DFT results

PBEsol predicts that the (11-20) facet of Ba<sub>2</sub>PtAl<sub>2</sub> [R-3m] (thickness t = 8.6 Å) has a work function of 2.64 eV.

LDA gives the (010) facet of Nb<sub>5</sub>Mo [Cmmm] (thickness t = 20.5 Å) a work function of 4.36 eV.